First-principles data

HSE06 on r²SCAN geometries run on Ga2O3 (amorphous), O atom (bonded to 3 Ga; 4.00 Å from the defect) at an O vacancy holding two H (charge +2; as one H on metal and a hydroxyl; the missing O was bonded to 4 Ga; nearest metals Ga at 1.8 Å, Ga at 2.1 Å, Ga at 2.2 Å, Ga at 2.4 Å and Ga at 3.3 Å) (remark: such values missed their lab check; a learned potential made the glass) finished: ¹⁷O NMR quadrupolar coupling parameter C_Q = 6.08 MHz
harmonic transition-state theory on RPBE//rev-vdW-DF2 run on the reaction MoCp2Cl2* → Mo(cyclo[CCHCHCHCH])CpCl2* + H* on Mo(110) (remark: it probably has a faster way to split; no saddle, as the path falls straight to the products; further bonds break past the saddle) finished: log₁₀ of the forward rate constant kf (s⁻¹) at 200 °C = 10.9, log₁₀ of the forward rate constant kf (s⁻¹) at 300 °C = 11.3, log₁₀ of the forward rate constant kf (s⁻¹) at 400 °C = 11.5, common logarithm of the rate constant of the back reaction in s⁻¹ per site, at 300 °C and unit coverages = -16.3, base-10 logarithm of the reactive sticking coefficient at 300 °C = 0.0